Computed values

[HSE] low quartz (silicon(IV) oxide), B(Si)–Sn(Si) complex, charge 0, spin 1/2, about C1 symmetry, nucleus: Sn with 4 O at 1.90 to 1.97 Å, part of the defect, 1.97 Å from the atom with the most spin (remark: the isotropic part lacks core polarization): isotropic ¹¹⁹Sn hyperfine coupling a = 210 MHz, axial ¹¹⁹Sn hyperfine coupling b (A∥ = a + 2b) = -9.82 MHz
[r²SCAN on HSE06 geometries] rutile tin(IV) oxide, V(Sn)–H(i) complex, charge -2, spin 1/2, about C1 symmetry, nucleus: Sn with 6 O at 2.02 to 2.07 Å, 2.07 Å from the atom with the most spin (remark: the isotropic part lacks core polarization): isotropic ¹¹⁹Sn hyperfine coupling a = 246 MHz, axial ¹¹⁹Sn hyperfine coupling b (A∥ = a + 2b) = 5.64 MHz
[PBEsol on HSE06 geometries] monoclinic hafnium(IV) oxide, Sn(Hf) center, charge +1, spin 1/2, about C1 symmetry, nucleus: Sn with 7 O at 2.03 to 2.33 Å, part of the defect, 2.16 Å from the atom with the most spin (remark: the isotropic part lacks core polarization): isotropic ¹¹⁹Sn hyperfine coupling a = 129 MHz, axial ¹¹⁹Sn hyperfine coupling b (A∥ = a + 2b) = 3.08 MHz
[r²SCAN on HSE06 geometries] elemental silicon, Sn(Si)–V(Si) complex, charge 0, spin 1, about D3d symmetry, nucleus: Sn with 6 Si at 2.86 Å, part of the defect, 2.86 Å from the atom with the most spin (remark: the ground state is unsure; the isotropic part lacks core polarization): isotropic ¹¹⁹Sn hyperfine coupling a = 396 MHz, axial ¹¹⁹Sn hyperfine coupling b (A∥ = a + 2b) = -5.43 MHz